DFT results

Rb3TlOs2O8 (space group P-3m1); HSE06; calculated VBM–CBM gap 2.4 eV